Computed values

- cubic AlNi (space group Pm-3m, cubic), stretched along [100] with all other stress components relaxed to a constant 8 GPa hydrostatic pressure, stress and strain in excess of their hydrostatic values: r²SCAN (remark: past the first instability in r2SCAN) relative change in volume ΔV/V$_0$ under 55% tensile strain 20.1 %, relative change in volume ΔV/V$_0$ under 57.5% tensile strain 21.7 %, relative change in volume ΔV/V$_0$ under 60% tensile strain 23.3 %, relative change in volume ΔV/V$_0$ under 62.5% tensile strain 24.9 %, relative change in volume ΔV/V$_0$ under 65% tensile strain 26.5 %, relative change in volume ΔV/V$_0$ under 67.5% tensile strain 28.0 %
- AlN (space group P6$_3$mc, hexagonal), ordered alloy with Cd on 1 of 8 Al sites, wurtzite phase, neutral Al$_7$CdN$_8$ cell with P3m1 symmetry, under uniaxial tensile stress in the [0001] direction: r²SCAN relative change in volume ΔV/V$_0$ under 13.8% tensile strain 9.5 %